We ran r²SCAN on PtSnO4 (space group P2/m) and found that its elastic shear modulus is 87.5 GPa, its Young's modulus E is 231 GPa, its negative ratio of transverse to axial strain is 0.32, its theoretical density is 9.10 g/cm^3, its bulk modulus (K) is 202 GPa and its universal elastic anisotropy index is 5.0.

When Y2Ga3 (space group Fdd2) is calculated with r²SCAN, the elastic shear modulus is 46.8 GPa, the Young's modulus E is 117 GPa, the negative ratio of transverse to axial strain is 0.25, the theoretical density is 6.01 g/cm^3, the bulk modulus (K) is 77.8 GPa and the universal elastic anisotropy index is 0.05.

When GdTa7O19 (space group P-6c2) is calculated with r²SCAN, the elastic shear modulus is 53.1 GPa, the Young's modulus E is 147 GPa, the negative ratio of transverse to axial strain is 0.38, the theoretical density is 8.60 g/cm^3, the bulk modulus (K) is 202 GPa and the universal elastic anisotropy index is 4.4.

When Y3IrO7 (space group Cmcm) is calculated with r²SCAN, the elastic shear modulus is 70.1 GPa, the Young's modulus E is 186 GPa, the negative ratio of transverse to axial strain is 0.32, the theoretical density is 6.66 g/cm^3, the bulk modulus (K) is 176 GPa and the universal elastic anisotropy index is 1.1.

When Cr2(PO4)(P2O7) (space group C2/c) is calculated with r2SCAN+U, the elastic shear modulus is 56.0 GPa, the Young's modulus E is 139 GPa, the negative ratio of transverse to axial strain is 0.24, the theoretical density is 3.24 g/cm^3, the bulk modulus (K) is 88.5 GPa and the universal elastic anisotropy index is 0.76.

When SrAuP (space group P63/mmc) is calculated with r²SCAN, the elastic shear modulus is 41.9 GPa, the Young's modulus E is 105 GPa, the negative ratio of transverse to axial strain is 0.25, the theoretical density is 7.55 g/cm^3, the bulk modulus (K) is 67.7 GPa and the universal elastic anisotropy index is 0.34.

When Sr2Pt3InSi4 (space group P-4m2) is calculated with r²SCAN, the elastic shear modulus is 46.5 GPa, the Young's modulus E is 123 GPa, the negative ratio of transverse to axial strain is 0.32, the theoretical density is 8.55 g/cm^3, the bulk modulus (K) is 114 GPa and the universal elastic anisotropy index is 0.18.

We ran r²SCAN on Pd2Zn (space group I4/mmm) and found that its elastic shear modulus is 56.5 GPa, its Young's modulus E is 152 GPa, its negative ratio of transverse to axial strain is 0.35, its theoretical density is 10.8 g/cm^3, its bulk modulus (K) is 166 GPa and its universal elastic anisotropy index is 1.4.

We ran r²SCAN on W3Mo8 (space group C2/m) and found that its elastic shear modulus is 135 GPa, its Young's modulus E is 351 GPa, its negative ratio of transverse to axial strain is 0.30, its theoretical density is 12.7 g/cm^3, its bulk modulus (K) is 286 GPa and its universal elastic anisotropy index is 0.15.

When skutterudite Sn3Ir2Te3 (space group R-3) is calculated with r2SCAN+rVV10, the elastic shear modulus is 58.9 GPa, the Young's modulus E is 147 GPa, the negative ratio of transverse to axial strain is 0.25, the theoretical density is 9.08 g/cm^3, the bulk modulus (K) is 97.5 GPa and the universal elastic anisotropy index is 0.24.

When Co4RhGa5 (space group P4/mmm) is calculated with r²SCAN, the elastic shear modulus is 92.1 GPa, the Young's modulus E is 238 GPa, the negative ratio of transverse to axial strain is 0.29, the theoretical density is 9.48 g/cm^3, the bulk modulus (K) is 190 GPa and the universal elastic anisotropy index is 0.39.

When Y2CoNi3Ge4 (space group P-4m2) is calculated with r²SCAN, the elastic shear modulus is 62.9 GPa, the Young's modulus E is 163 GPa, the negative ratio of transverse to axial strain is 0.29, the theoretical density is 7.41 g/cm^3, the bulk modulus (K) is 130 GPa and the universal elastic anisotropy index is 0.29.

When Ba2La3Si3O12F (space group P63/m) is calculated with r²SCAN, the elastic shear modulus is 49.0 GPa, the Young's modulus E is 128 GPa, the negative ratio of transverse to axial strain is 0.30, the theoretical density is 5.18 g/cm^3, the bulk modulus (K) is 107 GPa and the universal elastic anisotropy index is 0.03.

When Y6GeP2S3 (space group C2/m) is calculated with r²SCAN, the elastic shear modulus is 59.8 GPa, the Young's modulus E is 146 GPa, the negative ratio of transverse to axial strain is 0.22, the theoretical density is 4.68 g/cm^3, the bulk modulus (K) is 87.2 GPa and the universal elastic anisotropy index is 0.49.

We ran r²SCAN on Zr4Ni3Al16 (space group P4/mmm) and found that its elastic shear modulus is 62.5 GPa, its Young's modulus E is 159 GPa, its negative ratio of transverse to axial strain is 0.27, its theoretical density is 4.34 g/cm^3, its bulk modulus (K) is 118 GPa and its universal elastic anisotropy index is 0.23.

We ran r2SCAN+U on Sr3LaMn2W2O12 (space group P1) and found that its elastic shear modulus is 61.5 GPa, its Young's modulus E is 161 GPa, its negative ratio of transverse to axial strain is 0.31, its theoretical density is 6.82 g/cm^3, its bulk modulus (K) is 141 GPa and its universal elastic anisotropy index is 0.15.

When HfZr2CoCu2Al3 (space group Amm2) is calculated with r²SCAN, the elastic shear modulus is 73.0 GPa, the Young's modulus E is 187 GPa, the negative ratio of transverse to axial strain is 0.28, the theoretical density is 7.20 g/cm^3, the bulk modulus (K) is 141 GPa and the universal elastic anisotropy index is 0.72.

When KEuPS4 (space group Pnma) is calculated with r2SCAN+rVV10, the elastic shear modulus is 7.7 GPa, the Young's modulus E is 20.9 GPa, the negative ratio of transverse to axial strain is 0.35, the theoretical density is 3.31 g/cm^3, the bulk modulus (K) is 23.1 GPa and the universal elastic anisotropy index is 5.1.

When NbIrCuIn (space group F-43m) is calculated with r²SCAN, the elastic shear modulus is 31.2 GPa, the Young's modulus E is 88.8 GPa, the negative ratio of transverse to axial strain is 0.42, the theoretical density is 12 g/cm^3, the bulk modulus (K) is 197 GPa and the universal elastic anisotropy index is 24.

When MnAu2 (space group I4/mmm) is calculated with r²SCAN, the elastic shear modulus is 33.3 GPa, the Young's modulus E is 92.1 GPa, the negative ratio of transverse to axial strain is 0.38, the theoretical density is 14.8 g/cm^3, the bulk modulus (K) is 130 GPa and the universal elastic anisotropy index is 6.8. In experiments on it, the density is 15.33 g/cm³ (body-centred tetragonal, powder, Debye-Scherrer X-ray diffraction).

When C4H11GaN2S2 (space group P21/c) is calculated with r2SCAN+rVV10, the elastic shear modulus is 8.3 GPa, the Young's modulus E is 22.0 GPa, the negative ratio of transverse to axial strain is 0.32, the theoretical density is 1.89 g/cm^3, the bulk modulus (K) is 20.0 GPa and the universal elastic anisotropy index is 1.0.

We ran r²SCAN on CaLaAlO4 (space group I4mm) and found that its elastic shear modulus is 90.5 GPa, its Young's modulus E is 230 GPa, its negative ratio of transverse to axial strain is 0.27, its theoretical density is 5.30 g/cm^3, its bulk modulus (K) is 169 GPa and its universal elastic anisotropy index is 0.43.

We ran r²SCAN on MoAs2 (space group C2/m) and found that its elastic shear modulus is 95.3 GPa, its Young's modulus E is 236 GPa, its negative ratio of transverse to axial strain is 0.24, its theoretical density is 8.02 g/cm^3, its bulk modulus (K) is 148 GPa and its universal elastic anisotropy index is 0.31.

We ran r²SCAN on Ca3Ga2Si3O12 garnet and found that its elastic shear modulus is 93.6 GPa, its Young's modulus E is 236 GPa, its negative ratio of transverse to axial strain is 0.26, its theoretical density is 4.14 g/cm^3, its bulk modulus (K) is 164 GPa and its universal elastic anisotropy index is 0.02.